Simulation summary

CaMgP2O7 [P-1] by DFT (r2SCAN) => average frequency weighted by the Ca partial VDOS 199 1/cm, average frequency weighted by the Mg partial VDOS 292 1/cm, average frequency weighted by the P partial VDOS 651 1/cm, average frequency weighted by the O partial VDOS 525 1/cm
CaB4S7 [Pmn2_1] by DFT (r2SCAN) => average frequency weighted by the Ca partial VDOS 107 1/cm, average frequency weighted by the B partial VDOS 601 1/cm, average frequency weighted by the S partial VDOS 308 1/cm
AuIrS2 [R-3m] by DFT (r2SCAN) => average frequency weighted by the Au partial VDOS 78 1/cm, average frequency weighted by the Ir partial VDOS 164 1/cm, average frequency weighted by the S partial VDOS 359 1/cm
CaCr2O4 [Pnma] by r2SCAN+U => average frequency weighted by the Ca partial VDOS 251 1/cm, average frequency weighted by the Cr partial VDOS 316 1/cm, average frequency weighted by the O partial VDOS 469 1/cm
Ti8ON7 [Fm-3m] by DFT (r2SCAN) => average frequency weighted by the Ti partial VDOS 263 1/cm, average frequency weighted by the O partial VDOS 390 1/cm, average frequency weighted by the N partial VDOS 540 1/cm
SnVO(PO4) [P-1] by r2SCAN+U => average frequency weighted by the Sn partial VDOS 112 1/cm, average frequency weighted by the V partial VDOS 292 1/cm, average frequency weighted by the P partial VDOS 633 1/cm, average frequency weighted by the O partial VDOS 483 1/cm
Ba2Ca2BiSbO [I4mm] by r2SCAN+rVV10 => average frequency weighted by the Ba partial VDOS 84 1/cm, average frequency weighted by the Ca partial VDOS 175 1/cm, average frequency weighted by the Bi partial VDOS 74 1/cm, average frequency weighted by the Sb partial VDOS 98 1/cm, average frequency weighted by the O partial VDOS 257 1/cm
Ba5(BO3)3F [Pnma] by DFT (r2SCAN) => average frequency weighted by the Ba partial VDOS 104 1/cm, average frequency weighted by the B partial VDOS 888 1/cm, average frequency weighted by the O partial VDOS 425 1/cm, average frequency weighted by the F partial VDOS 196 1/cm
tungsten sulfoselenide [P-3m1] by r2SCAN+rVV10 => average frequency weighted by the W partial VDOS 172 1/cm, average frequency weighted by the Se partial VDOS 205 1/cm, average frequency weighted by the S partial VDOS 331 1/cm
TiCoBi [F-43m] by DFT (r2SCAN) => average frequency weighted by the Ti partial VDOS 218 1/cm, average frequency weighted by the Co partial VDOS 215 1/cm, average frequency weighted by the Bi partial VDOS 116 1/cm
RbSrCl3 [Pnma] by r2SCAN+rVV10 => average frequency weighted by the Rb partial VDOS 66 1/cm, average frequency weighted by the Sr partial VDOS 123 1/cm, average frequency weighted by the Cl partial VDOS 130 1/cm
Ni2AuSn4 [R-3m] by DFT (r2SCAN) => average frequency weighted by the Ni partial VDOS 171 1/cm, average frequency weighted by the Au partial VDOS 82 1/cm, average frequency weighted by the Sn partial VDOS 120 1/cm
BaCaCrF7 [P2/c] by r2SCAN+U => average frequency weighted by the Ba partial VDOS 94 1/cm, average frequency weighted by the Ca partial VDOS 228 1/cm, average frequency weighted by the Cr partial VDOS 348 1/cm, average frequency weighted by the F partial VDOS 287 1/cm
Cu2PO4 [P-1] by DFT (r2SCAN) => phonon band centre 426 1/cm, equivalent Debye temperature for the first phonon frequency moment 818 K, maximum phonon gap width Δω_max 258 1/cm, zero-point vibrational energy 79.3 meV atom⁻¹, c_v at 298 K 0.552 J g⁻¹ K⁻¹
Ba2MnTe3 [Pnma] by r2SCAN+rVV10 => average frequency weighted by the Ba partial VDOS 79 1/cm, average frequency weighted by the Mn partial VDOS 153 1/cm, average frequency weighted by the Te partial VDOS 90 1/cm
Ca3(BO3)P [P6_3/mmc] by DFT (r2SCAN) => average frequency weighted by the Ca partial VDOS 197 1/cm, average frequency weighted by the B partial VDOS 918 1/cm, average frequency weighted by the P partial VDOS 193 1/cm, average frequency weighted by the O partial VDOS 475 1/cm